First-principles data

Crystal; Symmetry; Case; Method; Remark; Result
Pt2Ti2MoWS12; C2; -; PBEsol+DMFT; -; "long-time d-shell moment in the paramagnet (maximum over sites) 1.424 μ_B; max. instantaneous d moment 2.147 μ_B"
Ca2PdIrIn; Pmmm; -; r²SCAN; -; V/N 22.6 Å3/atom
Zr2NbMn2; Immm; -; PET-OMat-S (machine-learned potential); -; V/N 17.6 Å3/atom
Ta5VPd2; P-4m2; -; r²SCAN; -; "density ρ 14.44 g/cm³; mean distance to the closest neighbouring atom 2.626 Å; unit-cell parameter a 5.143 Å; lattice parameter c 5.079 Å; Pd-site bond length averaged over the 12 nearest neighbours 2.863 Å"
CoPt6Pd5; Cmmm; -; PET-OMat-S (machine-learned potential); -; "Voigt–Reuss–Hill shear modulus 57.70 GPa; polycrystalline Young's modulus (Hill) 158.1 GPa; isotropic Poisson ratio (VRH) 0.370; aggregate compressional wave velocity V_P 4.162 km s⁻¹; speed of sound (shear waves, polycrystal) 1.891 km s⁻¹; elastic Debye temperature θ_D 256.8 K"
MgHgCdS3; P3m1; on the lattice of MgHgZnS3; mBJ; -; computed minimum vertical band gap 1.991 eV
NbW4Cr5; P4/mmm; -; PET-OMat-S (machine-learned potential); without LO-TO splitting; ω_max(Γ) 318 1/cm
CoC4N2H4F2; Cmmm; -; HSE06; not the ground state; magnetic moment per atom 0.23 Bohr magnetons per atom
SnGe; C2/m; -1.2% biaxial strain in the (010) plane; revTPSS; doubtful; average Fermi velocity 8.905 10⁵ m/s
AgIrPt4Al8; P2/m; -; PET-OMat-S (machine-learned potential); -; "Voigt–Reuss–Hill shear modulus 69.57 GPa; polycrystalline Young's modulus (Hill) 180.4 GPa; isotropic Poisson ratio (VRH) 0.297; aggregate compressional wave velocity V_P 4.976 km s⁻¹; speed of sound (shear waves, polycrystal) 2.674 km s⁻¹; elastic Debye temperature θ_D 354.2 K"
UPt; Cmcm; +1.2% biaxial strain in the (001) plane; PBEsol+SOC; doubtful: a label or description may not fit the structure that was computed; largest local magnetic moment (spin contribution) 0.604 μ_B
Cs2SrF4; I4/mmm; -; r2SCAN+SOC; -; effective mass of electrons 0.48 m_e
Ti2Mo8AlNi; P-1; at 9 GPa; EAM (force field); -; V/N 15.0 Å3/atom
TaRh; P2_1/m; -; BEEF-vdW; -; V/N 16.2 Å3/atom
C6FI2N3O6; C2; -; r2SCAN+D3(BJ); -; hole eff. mass (directional harmonic avg.) 4.038 m_e
RbAgRuCl6; P312; -; MACE-MPA-0 (machine-learned potential); -; formation enthalpy -0.97 eV atom⁻¹
HfTiF6; Fm-3m; -; PBEsol+SOC; -; "average DOS within approximately ±0.2 eV of the Fermi level 0.731 states/eV per atom; largest local magnetic moment (spin contribution) 1.565 μ_B; magnitude of the largest atomic orbital magnetic moment 0.083 μ_B"
Cd2STe; R3m; -; PBEsol; -; V/N 29.4 Å3/atom
AuPTe; Cm; +2.4% uniaxial strain along [010]; M06-SX; -; average DOS within approximately ±0.2 eV of the Fermi level 0.184 states/eV per atom
PbSn4S5; R-3m; +2.4% uniaxial strain along [0001]; r²SCAN; -; V/N 25.1 Å3/atom
C24H16; P21; at 2 GPa; HISS; -; effective mass of electrons 2.09 m_e
C14H18Br2At2N2; P-1; -; HSE06; -; effective mass of electrons 2.75 m_e
MnCoPd2Ni8; P-1; -; HSE12s; -; "average DOS within approximately ±0.4 eV of the Fermi level 0.255 states/eV per atom; DOS spin polarization near E_F -19.92 %; largest local magnetic moment (spin contribution) 4.310 μ_B"
Ca2ZrTiN4; P4mm; -; HSE06; doubtful; effective mass of electrons 0.37 m_e